Calculated properties

According to ωB97M-V/SMD//B3LYP-D4, Si–C bond cleavage by HF in the low-k organosilicate cluster model Si(OH)2F-CH3 in aqueous solution (3 additional explicit H₂O, etchant at 1 mol L⁻¹, associative reaction path) (remark: this method missed its lab check) has a relative electronic energy of the pre-reactive complex (separated reactants set to zero) of -33.7 kJ/mol, an electronic energy ΔE of transition state 1 (hydrogen transfer and Si–F bond formation) referenced to the free reactants of -6.8 kJ/mol, a relative electronic energy of the adduct intermediate (separated reactants set to zero) of -28.6 kJ/mol, a TS2 electronic energy referenced to the free reactants (Si-C bond-breaking step involving 2 H transfers) of 97.0 kJ/mol and a ΔE_el(separated reactants → product complex) of -129.6 kJ/mol.

At the binary-encounter-Bethe (BEB) theory on Hartree-Fock orbitals with an ωB97M-V threshold level, gaseous BuPO3H2 (name: butylphosphonic acid) (remark: not checked against measurements) shows a k_ion (Maxwellian electrons, k_BT = 2 eV) of 1.6e-16 m³/s, a k_ion (Maxwellian electrons, k_BT = 3 eV) of 1.7e-15 m³/s, a k_ion (Maxwellian electrons, k_BT = 5 eV) of 1.5e-14 m³/s and a k_ion (Maxwellian electrons, k_BT = 10 eV) of 9.6e-14 m³/s.

According to r2SCAN+rVV10, the etch step F2(g) → F (on a further Si and a further Si) + F (on the site's own Si), with the surface's Si-Si and Si-Si parted (the first reaction of F2 near the Si-Si dimer bond of (*O)(*Si)(*SiH)SiH; O inserted in one of its back bonds) on dimer-reconstructed Si(100)-(2×1) surface with each dimer atom capped by one H (simulation cell with a 1.18 nm² cross-section parallel to the surface) (remark: this method missed its lab check on barriers; another bond may react more easily; no saddle was found) has a ΔE‡ relative to the initial state of 0.00 eV.

According to HSE, H at an interstitial site in low-density amorphous InGaZnO4, ρ = 5.53 g cm⁻³ (number of atoms: 168, sample index: 3, Fermi level: CBM, reference: ½H2) (remark: a learned potential made the glass; the activation energy is too high, to judge by measurements; the highest saddle's energy is only estimated) has an E_form,min + E_mig (long-range), charge +1 of 0.39 eV.

At the harmonic transition-state theory on r2SCAN+rVV10//rev-vdW-DF2 level, Cl–H bond cleavage in adsorbed HCl on W(110), leaving Cl* and H* (remark: the same calculation in rev-vdW-DF2 missed its lab check on barriers; the saddle is mainly another motion than the bond's breaking) shows a log10(k_rev/s⁻¹) at 300 °C, per site at unit coverages of -8.5 and a log10 of the reaction probability per gas-surface collision at 300 °C of 0.0.

At the rev-vdW-DF2 level, HCl on the (111) surface of iridium precovered with 6.8 chlorine atoms per nm² (1.03 nm² of surface per periodic cell) (remark: an adsorbed state may be short-lived) shows an intra-adsorbate Cl–H bond length of 1.31 Å.

At the r2SCAN ΔSCF on r2SCAN+rVV10 geometries level, a Hf atom (in C7H13HfN2; bonded to 2 N and 5 C, and to O of the surface) of the adsorbed product of the step O-Hf(C5H5)(NMe2)2* + NH3 → O-Hf(C5H5)(NH2)(NMe2)* + HNMe2 (earlier: HfCp(NMe2)3 binds at O-H and loses NMe2 as HNMe2) on SiO2(101) (α-cristobalite, single SiOH: 4.9 nm⁻²) (adsorbed at an areal density of 0.61/nm²) (remark: not checked against measurements; the product may have lower forms; less sure for a transition metal in a compound) shows a Hf 4f7/2 BE shift vs. Hf bound to 3 N and 5 C in CpHf(NMe2)3 vapor of 1.28 eV, an initial-state part of the Hf 4f7/2 shift (relative to Hf bonded to 3 N and 5 C in gaseous HfCp(NMe2)3) of 1.57 eV and a final-state (screening) part of the Hf 4f7/2 shift (relative to Hf bonded to 3 N and 5 C in gaseous HfCp(NMe2)3) of -0.29 eV.

According to one-shot HSE06 on r2SCAN+rVV10 orbitals and geometries, a Pbcn Hf0.5Zr0.5O2 (010) slab in vacuum (8 cation layers) (indexed with a = 4.9 Å, b = 5.7 Å, c = 5.2 Å, alternating Hf/Zr layers, no adsorbates) (remark: this method missed its lab check; the k-mesh can miss a band edge) has an ionization energy from the bulk VBM at the surface with the higher vacuum level of 8.85 eV and an IP (bulk VBM, lower-vacuum-level side) of 8.37 eV.